We ran HSE06 on r2SCAN geometries on an O atom (bonded to 3 In; 3.25 Å from the defect) at interstitial H (charge +1; as a hydroxyl; nearest metals Zn at 2.4 Å, Zn at 2.4 Å, In at 2.6 Å, Zn at 2.7 Å and In at 2.9 Å) in InGaZnO₄ quenched into the amorphous state at 3 K ps⁻¹ (remark: such values missed their lab check; a learned potential made the glass) and found that its quadrupole coupling C_Q of ¹⁷O is 4.93 MHz.